Crystal & Case & Method & Ni–I bond length [Å] & Ni–O$_w$ bond distance [Å] \\
\hline
neutral complex [NiI$_2$(H$_2$O)$_4$] in water & octahedral triplet, two unpaired electrons & B3LYP-D4/C-PCM with no outer waters & 2.783 & 2.108 \\